Computed values

InGaZnO4 (P2/m), N on O's site, with its cations ordered, in its lowest form at each charge
functional: r2SCAN meta-GGA
remark: the supercell may bias an open shell's anisotropy; not checked against measurements
formation energy sensitivity to equibiaxial tensile strain in the (001) plane for the defect with charge 0, ∂E_form/∂ε: 3 meV/%
strain derivative of the defect formation energy under uniaxial tension along [100], charge state 0: 4 meV/%

α-Al2O3 (R-3c), vacancy–F complex (VAl–FO), energetically preferred configuration in each charge state
functional: r2SCAN meta-GGA
remark: the supercell may bias an open shell's anisotropy; not checked against measurements
formation energy sensitivity to equibiaxial tensile strain in the (001) plane for the defect with charge 0, ∂E_form/∂ε: -53 meV/%
lowest slope of formation energy vs. tensile strain among defect orientations, uniaxial stress along [100], charge 0: -34 meV/%
strain derivative of the defect formation energy for uniaxial stress along [100] (tensile strain positive), charge state 0, maximum over defect orientations: -4 meV/%

α-quartz SiO2, substitutional Se on the O site (SeO), energetically preferred configuration in each charge state
functional: DD-r2SCAN
remark: the supercell may bias an open shell's anisotropy; not checked against measurements
strain derivative of the defect formation energy, dE_f/dε, for biaxial tension in the (001) plane, q = +1, EF at the VBM: -86 meV/%
strain derivative of the defect formation energy for uniaxial stress along [100] (tensile strain positive), charge state +1, EF at the VBM, minimum over defect orientations: -74 meV/%
maximum strain derivative of the defect formation energy over orientations, uniaxial tension along [100], charge state +1, Fermi level at the VBM: -17 meV/%

rock-salt MgO, vacancy–vacancy complex (VO–VMg), energetically preferred configuration in each charge state
functional: HSE06 hybrid DFT
remark: the supercell may bias an open shell's anisotropy; not checked against measurements
(dE_f/dε_∥)_min over orientations, (001) biaxial strain, tension positive, q = -1, EF = E_VBM: -82 meV/%
largest (most positive) strain derivative of the formation energy among defect orientations, (001) biaxial tension, charge state -1, Fermi level at the valence band maximum: -32 meV/%
strain derivative of the defect formation energy for uniaxial stress along [110] (tensile strain positive), charge state -1, EF at the VBM, minimum over defect orientations: -39 meV/%
maximum strain derivative of the defect formation energy over orientations, uniaxial tension along [110], charge state -1, Fermi level at the VBM: -15 meV/%

ordered Hf0.5Zr0.5O2 (Pc), O–W complex (O_i–W_Hf), chemically ordered alloy, most stable configuration at every charge state
functional: HSE06 hybrid DFT
remark: the supercell may bias an open shell's anisotropy; not checked against measurements
strain derivative of the defect formation energy, dE_f/dε, for biaxial tension in the (001) plane, q = -1, EF at the VBM: -42 meV/%
slope of defect formation energy vs. tensile strain, uniaxial stress along [100], charge -1, Fermi level at the valence band edge: -25 meV/%

beta-Si3N4 (P63/m), interstitial O next to interstitial O, in its lowest form at each charge
functional: DD-r2SCAN
remark: the supercell may bias an open shell's anisotropy; not checked against measurements
strain derivative of the defect formation energy, dE_f/dε, for biaxial tension in the (001) plane, q = -1, EF at the VBM: -324 meV/%
strain derivative of the defect formation energy for uniaxial stress along [100] (tensile strain positive), charge state -1, EF at the VBM, minimum over defect orientations: -157 meV/%
maximum strain derivative of the defect formation energy over orientations, uniaxial tension along [100], charge state -1, Fermi level at the VBM: -39 meV/%

monoclinic HfO2, substitutional Ni on the Hf site (NiHf), energetically preferred configuration in each charge state
functional: r2SCAN meta-GGA
remark: the supercell may bias an open shell's anisotropy; not checked against measurements
strain derivative of the defect formation energy, dE_f/dε, for biaxial tension in the (001) plane, q = -2, EF at the VBM: -25 meV/%
slope of defect formation energy vs. tensile strain, uniaxial stress along [100], charge -2, Fermi level at the valence band edge: -90 meV/%

monoclinic ZrO2, substitutional Rh on the Zr site (RhZr), energetically preferred configuration in each charge state
functional: HSE06 hybrid DFT
remark: the supercell may bias an open shell's anisotropy; not checked against measurements
formation energy sensitivity to equibiaxial tensile strain in the (001) plane for the defect with charge 0, ∂E_form/∂ε: 130 meV/%
strain derivative of the defect formation energy under uniaxial tension along [100], charge state 0: 10 meV/%

beta-Ga2O3 (C2/m), Li–Li complex (LiGa–LiGa), energetically preferred configuration in each charge state
functional: DD-r2SCAN
remark: the supercell may bias an open shell's anisotropy; not checked against measurements
strain derivative of the defect formation energy, dE_f/dε, for biaxial tension in the (001) plane, q = -1, EF at the VBM: -240 meV/%
slope of defect formation energy vs. tensile strain, uniaxial stress along [100], charge -1, Fermi level at the valence band edge: -165 meV/%

bixbyite In2O3 (Ia-3), H–N complex (H_i–N_O), energetically preferred configuration in each charge state
functional: DD-r2SCAN
remark: the pair may not be bound; the supercell may bias an open shell's anisotropy; not checked against measurements
(dE_f/dε_∥)_min over orientations, (001) biaxial strain, tension positive, q = +3, EF = E_VBM: -220 meV/%
largest (most positive) strain derivative of the formation energy among defect orientations, (001) biaxial tension, charge state +3, Fermi level at the valence band maximum: -64 meV/%
strain derivative of the defect formation energy for uniaxial stress along [110] (tensile strain positive), charge state +3, EF at the VBM, minimum over defect orientations: -85 meV/%
maximum strain derivative of the defect formation energy over orientations, uniaxial tension along [110], charge state +3, Fermi level at the VBM: -1 meV/%

rutile GeO2, substitutional Ru on the Ge site (RuGe), energetically preferred configuration in each charge state
functional: r2SCAN meta-GGA
remark: the supercell may bias an open shell's anisotropy; not checked against measurements
strain derivative of the defect formation energy, dE_f/dε, for biaxial tension in the (001) plane, q = -1, EF at the VBM: -72 meV/%
slope of defect formation energy vs. tensile strain, uniaxial stress along [100], charge -1, Fermi level at the valence band edge: -19 meV/%